DFT results

Compound & Space group & Case & Theory & Remark & Result \\
\hline
low-cristobalite SiO$_2$ (101) facet carrying trimethylsilyloxy groups at 2.4/nm² and OH at 2.4/nm² & - & surface O atom (bonded to H and Si, and to Mo of the adsorbate; 3.4 Å below the adsorbate-free surface's top heavy atom) beside intact adsorbed MoCl5, at a coverage of 0.61/nm² & r2SCAN+rVV10 & one of several forms of this termination & O–H bond length 0.97 angstrom; O–Si bond length 1.68 angstrom; interatomic distance of the O-Mo bond (substrate to adsorbate) 2.30 angstrom \\
migration of H along a Σ3 [1-10](112) symmetric tilt grain boundary in fcc-Cu & - & - & r2SCAN meta-GGA & this method missed its lab check & energy of substitutional H relative to the lowest-energy H configuration there 0.59 eV; energy of interstitial H above the most favourable H configuration there 0.00 eV \\
trinickel aluminide (Ni$_3$Al) & Pm-3m & L1_2 structure, uniaxial tension along [110], all other stress components relaxed & GGA-PBEsol & - & initial modulus of elasticity 259 GPa \\
CH$_4$/ScSi(010) (Sc/Si-terminated, axis convention c < a < b) & - & - & optB88-vdW//rev-vdW-DF2 & the same calculation in rev-vdW-DF2 missed its lab check & adsorption energy, with more negative values meaning stronger binding -0.29 eV \\
amorphous indium gallium zinc oxide with an atomic ratio of In:Ga:Zn = 3:2:1 & - & Ga atom (bonded to 4 O; 3.43 Å from the defect) at interstitial H (charge +1; as a hydroxyl; nearest metals In at 2.4 Å, In at 2.6 Å, Ga at 3.0 Å, In at 3.1 Å and In at 3.3 Å) & r2SCAN meta-GGA & such values missed their lab check; a learned potential made the glass & ⁷¹Ga quadrupole coupling constant (C_Q) 10.2 MHz; quadrupolar asymmetry 0.09 \\
monoclinic hafnium oxide & P2$_1$/c & interstitial H neighboring substitutional Si on the Hf site, total magnetization (μB): 0 for q = +1, 1 for q = 0 & HSE06 + one-dimensional multiphonon theory & one charge is never the lowest (negative U); one vibration describes it poorly; from an extrapolated curve; other routes probably dominate; such values missed their lab check badly, and real capture can be far faster & direct MPE electron capture cross section at 300 K (initial charge +1) 5.7e-18 cm²; direct MPE electron capture cross section at 150 K (initial charge +1) 8.8e-20 cm²; direct MPE electron capture cross section at 450 K (initial charge +1) 4.9e-17 cm²; C$_n$ (300 K, direct multiphonon capture, defect charge q = +1 before capture) 5.3e-11 cm³/s; local Arrhenius activation energy of the electron-capture cross-section σ$_n$ at about 300 K, trap charge +1 before capture 0.16 eV \\
gaseous MoO2Cl2(thf) & - & name: dichlorodioxo(tetrahydrofuran)molybdenum & ωB97X-D3(BJ) & - & narrowest O–Mo–O angle 83 °; largest O–Mo–O bond angle 173 ° \\
monoclinic zirconia & P2$_1$/c & substitutional Sr on the Zr site neighboring substitutional F on the O site, lowest-energy structure taken separately for each charge & r2SCAN meta-GGA & not checked against measurements & lowest principal elastic dipole moment at charge -1 and E$_F$ = E$_v$ (positive sign: defect expands the lattice) 10.7 eV; elastic dipole tensor, middle principal component, q = -1, E$_F$ at VBM, positive if the defect expands the lattice 15.1 eV; maximum principal elastic dipole, charge -1, E$_F$ − E$_{VBM}$ = 0 (positive for expansion) 22.3 eV \\
amorphous indium gallium zinc oxide with an atomic ratio of In:Ga:Zn = 1:2:1 & - & Ga atom (bonded to 5 O; 2.52 Å from the defect) at interstitial H (charge -1; as a hydroxyl; nearest metals Ga at 2.5 Å, Ga at 2.5 Å, Ga at 2.8 Å, In at 2.8 Å and In at 3.0 Å) & LAK on r2SCAN geometries & such values missed their lab check; a learned potential made the glass; it may ionize in a larger cell; metals trap two of the electrons, and in HSE06 such forms are almost never as stable as charge +1; includes a lasting rearrangement of the glass & ⁷¹Ga quadrupole coupling constant (C_Q) 23.8 MHz \\
Ta(110) with 0.8×10¹⁴ F/cm² on its terrace & - & etch step *TaOF + *F → TaOF2(g) (the Ta is an adatom, and takes F from the terrace), cell area 1.23 nm² & RPBE//r2SCAN+rVV10 & not checked against measurements; its electronic state is in doubt & energy change to the adsorbed product in its lowest-energy binding mode found 0.10 eV \\
chlorine-passivated Si(100)-2×1 surface with a single Cl on every dimer atom & - & F atom (bonded to Si of the surface; 2.0 Å below the adsorbate-free surface's top heavy atom) of reacted SF4 (split into F2S (with no bond to the surface) and 2 × F (on Si)), at a coverage of 0.85/nm² & r2SCAN ΔSCF on r2SCAN+rVV10 geometries & its lab check passed, but had no case like this; other products may be lower & F 1s BE (vs. E$_{vac}$ of the adsorbate-free surface, one-point calibration to experiment) 691.11 eV \\
bare (100) surface of MgO & - & ordered monolayer of the amine C10H6F17N (R-NH2 → RNH2*, R = 1H,1H,2H,2H-perfluorodecyl), coverage 3.79 molecules nm⁻², 2 per surface cell & rev-vdW-DF2 & this kind of calculation missed its lab check; such tilts were far too large & average angle between the molecular tails and the surface normal 24 ° \\